Simulation summary

- In2AlN3 (Imm2), -3.6% uniaxial strain along [001]: DFT (LDA) calculated energy band gap 0.66 eV
- tetragonal CsRbClI (P4mm, no. 99), -3.6% (001) biaxial strain: GW (G₀W₀@LDA) calculated energy band gap 6.26 eV